Computed values

## Rh3 Ta1 (No. 194), (10-10) surface plane, 9.5 Å film
DFT (PBEsol) results
remark: doubtful
electronic density of states near the Fermi level (within about 0.2 eV): 0.797 states/eV per atom